DFT results

Q: What does MACE-MPA-0 (machine-learned potential) give for trigonal AlNO₄ in P3₂21, no. 154?
A: The incompressibility is 83 GPa.

Q: What does PBE give for sphalerite (ZnS) (-2.4% equibiaxial strain in (001))?
A: The strain-induced change in total energy is 7.324 meV per atom and the average of the two in-plane principal stresses (tension taken as positive) is -2.287 GPa.

Q: What does LDA give for a freestanding sheet of GeSnS₂Se₂ (+1.2% uniaxial strain along the shortest lattice vector)?
A: The direction-averaged hole mass m_h (harmonic mean) is 0.418 m_0.

Task: estimate the PBEsol result for orthorhombic LaHfCoAu intermetallic in Amm2, no. 38.
Answer: atomic volume 20 Å³ per atom